## graphite (0001), one impact of a neutral 48 eV Ar atom, θ = 0° from the surface normal, impact parameters b_1 = 0.70 Å and b_2 = 0.72 Å (both top-layer C), T_slab = 0 K, depth = 0 at the topmost host atom, negative above
r2SCAN molecular dynamics results
remark: one trajectory, not a mean
E_kin,proj(t = 0.9 fs): 48.02 eV
E_kin,proj(t = 5.1 fs): 47.67 eV
E_kin,proj(t = 9.4 fs): 44.87 eV
E_kin,proj(t = 14.1 fs): 33.43 eV
E_kin,proj(t = 17.3 fs): 21.27 eV
E_kin,proj(t = 21.5 fs): 9.80 eV

## clean W(100), one impact of a neutral 8 eV He atom, θ = 0° from the surface normal, impact parameters b_1 = 1.87 Å and b_2 = 1.94 Å (both top-layer W), T_slab = 0 K, depth = 0 at the topmost host atom, negative above
r2SCAN molecular dynamics results
remark: one trajectory, not a mean
E_kin,proj(t = 22.8 fs): 1.15 eV
E_kin,proj(t = 27.9 fs): 4.49 eV
E_kin,proj(t = 32.1 fs): 6.03 eV
E_kin,proj(t = 35.8 fs): 6.79 eV
E_kin,proj(t = 42.8 fs): 7.26 eV
E_kin,proj(t = 46.3 fs): 7.32 eV

## clean Si(100)-p(2×2) asymmetric-dimer surface after addition of 10.2 Cl/nm², one impact of a neutral 25 eV Ar atom, incident along the normal, on a line that passes 1.55 Å from Cl 0.7 Å below the top and 1.81 Å from Cl 1.9 Å below the top, slab at 0 K, depths below the host's highest atom, negative above it
r2SCAN molecular dynamics results
remark: one trajectory, not a mean
E_kin,proj(t = 1.2 fs): 25.03 eV
E_kin,proj(t = 7.1 fs): 24.96 eV
E_kin,proj(t = 13 fs): 24.35 eV
E_kin,proj(t = 19.1 fs): 21.86 eV
E_kin,proj(t = 25.7 fs): 17.80 eV
E_kin,proj(t = 32.9 fs): 15.62 eV

## clean Pt(111), one impact of a neutral 6.8 eV Xe atom, 30° off-normal incidence, aimed along a line 1.27 Å from one top-layer Pt atom and 1.59 Å from another, substrate temperature 0 K, depths relative to the highest substrate atom, negative above it
r2SCAN molecular dynamics results
remark: one trajectory, not a mean
E_kin,proj(t = 120.9 fs): 1.86 eV
E_kin,proj(t = 156.9 fs): 2.15 eV
E_kin,proj(t = 192.9 fs): 2.48 eV
E_kin,proj(t = 228.9 fs): 2.54 eV
E_kin,proj(t = 300.9 fs): 2.47 eV
E_kin,proj(t = 336.9 fs): 2.43 eV